First-principles data

Fe5Co3 [Pn-3m, No. 224], along: 1 0 0; r²SCAN; ideal strength in ⟨100⟩ tension 15.2 GPa; critical tensile strain ε_c at peak stress 18 %
SrMnO3 [Pm-3m, No. 221], along: 1 0 0; r²SCAN; ideal strength in ⟨100⟩ tension 24.4 GPa; critical tensile strain ε_c at peak stress 20 %
MnSc2O4 [Fd-3m, No. 227], along: 1 0 0; r²SCAN; ideal strength in ⟨100⟩ tension 28.4 GPa; critical tensile strain ε_c at peak stress 24 %